Simulation summary

F3Y [P-3c1] by HISS+SOC -> computed smallest direct gap 11.22 eV
Al6Ni5Pt [Pmmm], neutral platinum-on-aluminum antisite (next to 6 Al and 8 Ni), simulation box of 24 atoms by optB86b-vdW -> density of states within about 0.4 eV of the Fermi level 0.473 states/eV per atom
CuTeY2, slab model of the (010) surface, thickness t ≈ 11 Å (ordered-cell indices), Se substitution at the outermost Te sites by HSE06 -> computed band gap 0.00 eV
CoIr3Si2 [Pmc2_1] by HSEsol -> density of states within about 0.4 eV of the Fermi level 0.310 states/eV per atom, spin polarisation near the Fermi level 3.36 %, largest spin moment on one atom 1.960 μB